DFT results

Mo3 Se2 Te2 Zn1 (space group P1, No. 1) by r2SCANh → total magnetic moment per atom 0.00 μB/atom
Pb2FeOsO6 (space group I4mm) by HSE06 → formation energy from the elements -1.18 eV/atom